Calculated properties

gaseous As(CF3)2 (name: bis(trifluoromethyl)arsenic) was studied in G0W0@ωB97X-D3(BJ)//ωB97X-D3(BJ) (remark: not checked against measurements), where its IE of occupied level 7, numbered from the top with degenerate levels merged equals 16.3 eV, its IE of occupied level 8, numbered from the top with degenerate levels merged equals 17.2 eV, its IE of occupied level 9, numbered from the top with degenerate levels merged equals 17.2 eV, its IE of occupied level 10, numbered from the top with degenerate levels merged equals 17.7 eV, its IE of occupied level 11, numbered from the top with degenerate levels merged equals 19.7 eV and its IE of occupied level 12, numbered from the top with degenerate levels merged equals 20.5 eV. gaseous Mn(CF3)(CO)5 (name: pentacarbonyl(trifluoromethyl)manganese) was studied in G0W0@ωB97X-D3(BJ)//ωB97X-D3(BJ) (remark: not checked against measurements), where its IE of occupied level 7, numbered from the top with degenerate levels merged equals 15.4 eV, its IE of occupied level 8, numbered from the top with degenerate levels merged equals 15.6 eV, its IE of occupied level 9, numbered from the top with degenerate levels merged equals 15.6 eV, its IE of occupied level 10, numbered from the top with degenerate levels merged equals 16.5 eV, its IE of occupied level 11, numbered from the top with degenerate levels merged equals 17.0 eV and its IE of occupied level 12, numbered from the top with degenerate levels merged equals 17.5 eV. gaseous MoCl5(OH) (name: pentachloro(hydroxo)molybdenum) was studied in G0W0@ωB97X-D3(BJ)//ωB97X-D3(BJ) (remark: not checked against measurements), where its IE of occupied level 7, numbered from the top with degenerate levels merged equals 13.4 eV, its IE of occupied level 8, numbered from the top with degenerate levels merged equals 13.9 eV, its IE of occupied level 9, numbered from the top with degenerate levels merged equals 14.2 eV, its IE of occupied level 10, numbered from the top with degenerate levels merged equals 14.7 eV, its IE of occupied level 11, numbered from the top with degenerate levels merged equals 15.0 eV and its IE of occupied level 12, numbered from the top with degenerate levels merged equals 15.1 eV. gaseous Pd(OAc) (name: (acetato)palladium) was studied in G0W0@ωB97X-D3(BJ)//ωB97X-D3(BJ) (remark: not checked against measurements), where its IE of occupied level 7, numbered from the top with degenerate levels merged equals 10.5 eV, its IE of occupied level 8, numbered from the top with degenerate levels merged equals 10.6 eV, its IE of occupied level 9, numbered from the top with degenerate levels merged equals 10.9 eV, its IE of occupied level 10, numbered from the top with degenerate levels merged equals 11.3 eV, its IE of occupied level 11, numbered from the top with degenerate levels merged equals 11.7 eV and its IE of occupied level 12, numbered from the top with degenerate levels merged equals 12.1 eV. Within G0W0@ωB97X-D3(BJ)//ωB97X-D3(BJ), gaseous ZrOCl2 (name: dichlorooxozirconium) (remark: not checked against measurements) is found to have an IE of occupied level 7, numbered from the top with degenerate levels merged of 24.5 eV, an IE of occupied level 8, numbered from the top with degenerate levels merged of 26.8 eV and an IE of occupied level 9, numbered from the top with degenerate levels merged of 38.9 eV. Within G0W0@ωB97X-D3(BJ)//ωB97X-D3(BJ), gaseous CoHCl (name: chlorohydridocobalt) (remark: not checked against measurements) is found to have an IE of occupied level 7, numbered from the top with degenerate levels merged of 12.6 eV, an IE of occupied level 8, numbered from the top with degenerate levels merged of 13.5 eV, an IE of occupied level 9, numbered from the top with degenerate levels merged of 14.4 eV, an IE of occupied level 10, numbered from the top with degenerate levels merged of 15.4 eV, an IE of occupied level 11, numbered from the top with degenerate levels merged of 15.8 eV and an IE of occupied level 12, numbered from the top with degenerate levels merged of 24.2 eV. Within G0W0@ωB97X-D3(BJ)//ωB97X-D3(BJ), gaseous CoCl2(py) (name: dichloro(pyridine)cobalt) (remark: not checked against measurements) is found to have an IE of occupied level 7, numbered from the top with degenerate levels merged of 10.9 eV, an IE of occupied level 8, numbered from the top with degenerate levels merged of 10.9 eV, an IE of occupied level 9, numbered from the top with degenerate levels merged of 11.0 eV, an IE of occupied level 10, numbered from the top with degenerate levels merged of 11.3 eV, an IE of occupied level 11, numbered from the top with degenerate levels merged of 11.4 eV and an IE of occupied level 12, numbered from the top with degenerate levels merged of 11.4 eV. Within G0W0@ωB97X-D3(BJ)//ωB97X-D3(BJ), gaseous Se(NH2)(OtBu) (name: amido(tert-butoxo)selenium) is found to have an IE of occupied level 7, numbered from the top with degenerate levels merged of 13.2 eV, an IE of occupied level 8, numbered from the top with degenerate levels merged of 13.8 eV, an IE of occupied level 9, numbered from the top with degenerate levels merged of 14.3 eV, an IE of occupied level 10, numbered from the top with degenerate levels merged of 14.6 eV, an IE of occupied level 11, numbered from the top with degenerate levels merged of 15.6 eV and an IE of occupied level 12, numbered from the top with degenerate levels merged of 16.1 eV. gaseous Nb(iPr)F4 (name: tetrafluoro(isopropyl)niobium) was studied in G0W0@ωB97X-D3(BJ)//ωB97X-D3(BJ) (remark: not checked against measurements), where its IE of occupied level 7, numbered from the top with degenerate levels merged equals 14.9 eV, its IE of occupied level 8, numbered from the top with degenerate levels merged equals 15.0 eV, its IE of occupied level 9, numbered from the top with degenerate levels merged equals 15.5 eV, its IE of occupied level 10, numbered from the top with degenerate levels merged equals 15.8 eV, its IE of occupied level 11, numbered from the top with degenerate levels merged equals 15.8 eV and its IE of occupied level 12, numbered from the top with degenerate levels merged equals 16.5 eV. gaseous Ta(NEt2)3 (name: tris(diethylamido)tantalum) was studied in G0W0@ωB97X-D3(BJ)//ωB97X-D3(BJ) (remark: not checked against measurements), where its IE of occupied level 7, numbered from the top with degenerate levels merged equals 12.1 eV, its IE of occupied level 8, numbered from the top with degenerate levels merged equals 12.5 eV, its IE of occupied level 9, numbered from the top with degenerate levels merged equals 13.0 eV, its IE of occupied level 10, numbered from the top with degenerate levels merged equals 13.2 eV, its IE of occupied level 11, numbered from the top with degenerate levels merged equals 13.4 eV and its IE of occupied level 12, numbered from the top with degenerate levels merged equals 13.7 eV. gaseous W(CO)4(CNMe) (name: tetracarbonyl(methyl isocyanide)tungsten) was studied in G0W0@ωB97X-D3(BJ)//ωB97X-D3(BJ) (remark: not checked against measurements), where its IE of occupied level 7, numbered from the top with degenerate levels merged equals 14.2 eV, its IE of occupied level 8, numbered from the top with degenerate levels merged equals 14.8 eV, its IE of occupied level 9, numbered from the top with degenerate levels merged equals 14.8 eV, its IE of occupied level 10, numbered from the top with degenerate levels merged equals 15.2 eV, its IE of occupied level 11, numbered from the top with degenerate levels merged equals 15.8 eV and its IE of occupied level 12, numbered from the top with degenerate levels merged equals 16.9 eV. gaseous Si(OMe)3(OEt) (name: ethoxytrimethoxysilane) was studied in G0W0@ωB97X-D3(BJ)//ωB97X-D3(BJ), where its IE of occupied level 7, numbered from the top with degenerate levels merged equals 14.7 eV, its IE of occupied level 8, numbered from the top with degenerate levels merged equals 15.2 eV, its IE of occupied level 9, numbered from the top with degenerate levels merged equals 15.4 eV, its IE of occupied level 10, numbered from the top with degenerate levels merged equals 15.7 eV, its IE of occupied level 11, numbered from the top with degenerate levels merged equals 16.0 eV and its IE of occupied level 12, numbered from the top with degenerate levels merged equals 16.7 eV.